[LAK on r²SCAN geometries] low-density non-crystalline InGaZnO₄ (mass density 5.24 g/cm³), O atom (bonded to 1 Ga and 2 Zn at 1.80 to 1.95 Å), defect-free, quenched sample 3 (remark: such values missed their lab check; a learned potential made the glass; the sign means little, as η is near 1): quadrupole coupling C_Q of ¹⁷O = -3.36 MHz